DFT results

With DD-PBE0 on HSE06 geometries, we obtain for Ir on Zr's site in monoclinic ZrO2 (P21/c) (charge 0, spin 1/2, about C1 symmetry, nucleus: Zr with 7 O at 2.06 to 2.32 Å, 3.36 Å from the atom with the most spin) (remark: not checked against measurements) a quadrupole coupling eQVzz/h of ⁹¹Zr of -25.0 MHz.